Computed values

CsHSe$_{3}$ (No. 4) was studied in r²SCAN, where its m$_{e}$* equals 0.83 m_e.